Computed values

According to r²SCAN+rVV10, tetragonal RaHgSe (radium mercury selenide) [P4/nmm] has a calculated density of 8.10 g/cm3 and an atomisation energy per atom of 3.09 eV atom⁻¹.
According to r²SCAN+U, Cu2Ti3O7 [P-1] has a calculated density of 4.30 g/cm3 and a decomposition energy (negative if stable) of 46 meV/atom.
In experiments on NaBF4 (orthorhombic, Cmcm), the density is 2.47 g/cm³. At the r2SCAN level, tetragonal sodium tetrafluoroborate [I-4] shows a calculated density of 2.50 g/cm3 and an atomisation energy per atom of 4.89 eV atom⁻¹.
According to r2SCAN, hexagonal MnV2S3 (manganese vanadium sulfide) [P63/mcm] has a calculated density of 4.32 g/cm3, a decomposition energy (negative if stable) of 21 meV/atom and an atomisation energy per atom of 4.79 eV atom⁻¹.
At the r2SCAN level, tetragonal MgAg2GeS4 [I-4] shows a calculated density of 4.09 g/cm3, a decomposition energy (negative if stable) of 3 meV/atom and an atomisation energy per atom of 3.55 eV atom⁻¹.
At the r2SCAN level, orthorhombic Sr10Ni5O19 (strontium nickel oxide) [Immm] shows a calculated density of 5.52 g/cm3, a decomposition energy (negative if stable) of 29 meV/atom, an atomisation energy per atom of 5.05 eV atom⁻¹ and a D(EF) of 0.22 per eV per atom.
According to r²SCAN+U, tetragonal Fe2Ti3O8 (iron titanium oxide) [P43212] has a calculated density of 4.19 g/cm3 and a decomposition energy (negative if stable) of 26 meV/atom.
According to r2SCAN, cubic Co-Rh-Pd compound CoRh6Pd [Fm-3m] has a calculated density of 11.86 g/cm3, an atomisation energy per atom of 5.12 eV atom⁻¹ and a D(EF) of 1.10 per eV per atom.
At the r²SCAN+rVV10 level, Bi6Zn2Te4Se2S5 [P3m1] shows a calculated density of 6.87 g/cm3, a decomposition energy (negative if stable) of 84 meV/atom and an atomisation energy per atom of 3.02 eV atom⁻¹.
At the r2SCAN level, trigonal PrCs2Te2I [P-3m1] shows a calculated density of 4.70 g/cm3 and a decomposition energy (negative if stable) of 30 meV/atom.
According to r²SCAN+rVV10, monoclinic In2CaTeSe6 [C2/m] has a calculated density of 5.21 g/cm3, a decomposition energy (negative if stable) of 44 meV/atom and an atomisation energy per atom of 3.39 eV atom⁻¹.
At the r²SCAN+rVV10 level, RbTaW2Se6 [P-62m] shows a calculated density of 7.07 g/cm3, a decomposition energy (negative if stable) of -11 meV/atom and an atomisation energy per atom of 5.09 eV atom⁻¹.